First-principles data

Formula, Space group, System, Theory, Result, measured
B2 CaCd, No. 221, -, PBE, calculated density 4.44 g/cm³; signed distance to the hull of all other phases (positive above) -48 meV per atom; cohesive energy of the solid 1.69 eV atom⁻¹; N(E_F) 0.66 per eV per atom, -
SrCu₂Ga, No. 166, "wavelength: 555, thickness: 10", "PBEsol, for the best-conducting or the mean polarisation", lowest plasmon energy (best-conducting or mean polarization) 3.04 eV, -
URu₃C, No. 221, -, PBEsol, formation enthalpy -0.06 eV atom⁻¹, -
NaLiW₂N₂F₈, No. 115, -, PBE, calculated density 4.27 g/cm³; signed distance to the hull of all other phases (positive above) 16 meV per atom; cohesive energy of the solid 5.05 eV atom⁻¹, -
CaPb₂F₆, No. 164, -, r2SCAN, calculated E_gap 5.05 eV, -
TlCuZrS₃, No. 63, -, HSE06, magnetic moment 0.00 Bohr magnetons per atom, -
Ag3TaTe4, P-43m, -, "a calculation of effective masses (r2SCAN on HSE06's structure, without spin-orbit coupling)", lightest principal electron mass 1.18 m₀; largest principal value of the conduction-band effective mass tensor 1.18 m₀; electron density-of-states effective mass 2.47 m₀; vertical energy gap from the conduction band edge to the next band up 0.43 eV; smallest splitting between the lowest and next conduction bands near the conduction band minimum 0.24 eV; average hole effective mass 0.63 m₀, -
KGaCr₂O₈, No. 12, -, G0W0 from r2SCAN (with r2SCAN's spin-orbit coupling added), "smallest direct bandgap in single-shot GW (G₀W₀) with spin–orbit effects 4.74 eV; calculated direct QP gap minus fundamental QP gap (G_0W_0, SOC included) 0.13 eV", -
Ba₂EuS₇, No. 5, -, r2SCAN, formation enthalpy -1.43 eV atom⁻¹, -
Sc₂Pt₃In, No. 164, -, r2SCAN, calculated density 12.38 g/cm³; signed distance to the hull of all other phases (positive above) -3 meV per atom; cohesive energy of the solid 5.71 eV atom⁻¹; N(E_F) 0.47 per eV per atom, -
Cs2GeSbAs, Ima2, -, r2SCAN+rVV10, formation enthalpy -0.50 eV atom⁻¹, -
NaNO, No. 2, -, r2SCAN, calculated density 2.54 g/cm³; signed distance to the hull of all other phases (positive above) 93 meV per atom; cohesive energy of the solid 3.70 eV atom⁻¹, NaNO (phase not stated): density 2.466 g/cm³ (303 K)